First-principles data

* O diffusion along the Σ19 (116)[1-10] symmetric tilt grain boundary in bcc Mo: PBEsol (remark: the same calculation in r2SCAN missed its lab check) interstitial O migration energy along [1-10] 0.69 eV, interstitial O migration energy along [33-1] 2.55 eV